Simulation summary

compound, case, method, remark, result
gaseous Hf(OMe)4⁻, "doublet, anion of: tetramethoxohafnium", ωB97X-D3(BJ), the ion is at best metastable, stockholder (Hirshfeld) charge on Hf 0.50 e; minimum Hirshfeld charge of any OMe ligand -0.39 e; highest Hirshfeld charge on a methoxy ligand -0.38 e; Hirshfeld Nα − Nβ for the Hf atom 0.84; lowest net spin population on one methoxy moiety from Hirshfeld partitioning 0.04; highest Hirshfeld spin density on a single methoxy group 0.05
gaseous Hf(vinyl)(OMe)3⁻, "doublet, anion of: trimethoxo(vinyl)hafnium", ωB97X-D3(BJ), the ion is at best metastable, stockholder (Hirshfeld) charge on Hf 0.46 e; Hirshfeld (stockholder) charge on the ethenyl ligand -0.38 e; minimum Hirshfeld charge of any OMe ligand -0.36 e; highest Hirshfeld charge on a methoxy ligand -0.33 e; Hirshfeld Nα − Nβ for the Hf atom 0.74; Hirshfeld spin population of the vinyl group 0.05
gaseous HfF2Cl⁺, "singlet, cation of: chlorodifluorohafnium", ωB97X-D3(BJ), -, stockholder (Hirshfeld) charge on Hf 1.38 e; net charge on each F atom from Hirshfeld population analysis -0.18 e; stockholder (Hirshfeld) charge on Cl -0.02 e
gaseous HfCl(NMe2)3⁻, "doublet, anion of: chlorotris(dimethylamido)hafnium", ωB97X-D3(BJ), the ion is at best metastable, stockholder (Hirshfeld) charge on Hf 0.45 e; stockholder (Hirshfeld) charge on Cl -0.40 e; lowest Hirshfeld group charge among the N(CH3)2 ligands -0.37 e; highest Hirshfeld charge on an NMe2 ligand -0.32 e; Hirshfeld Nα − Nβ for the Hf atom 0.77; Hirshfeld Nα − Nβ for the Cl atom 0.04
gaseous Hf(vinyl)Cl3, name: trichloro(vinyl)hafnium, ωB97X-D3(BJ), -, stockholder (Hirshfeld) charge on Hf 0.69 e; Hirshfeld (stockholder) charge on the ethenyl ligand -0.16 e; net charge on each Cl atom from Hirshfeld population analysis -0.18 e
gaseous Hf(NH2), name: amidohafnium, ωB97X-D3(BJ), -, stockholder (Hirshfeld) charge on Hf 0.17 e; stockholder (Hirshfeld) charge on the amido ligand -0.17 e; Hirshfeld Nα − Nβ for the Hf atom 0.99; Hirshfeld spin population on the NH2 ligand 0.01
gaseous Hf(OMe)4(NHMe2), name: (dimethylamine)tetramethoxohafnium, ωB97X-D3(BJ), -, stockholder (Hirshfeld) charge on Hf 0.78 e; minimum Hirshfeld charge of any OMe ligand -0.26 e; highest Hirshfeld charge on a methoxy ligand -0.23 e; Hirshfeld charge on the dimethylamine ligand 0.23 e
gaseous Hf(MeCp)2Me, name: methylbis(methylcyclopentadienyl)hafnium, ωB97X-D3(BJ), -, stockholder (Hirshfeld) charge on Hf 0.41 e; Hirshfeld charge on each methylcyclopentadienyl ligand -0.07 e; net Hirshfeld charge on the Me ligand -0.27 e; Hirshfeld Nα − Nβ for the Hf atom 0.71; Hirshfeld spin population on each methylcyclopentadienyl ligand 0.14; Hirshfeld spin population of the methyl group 0.02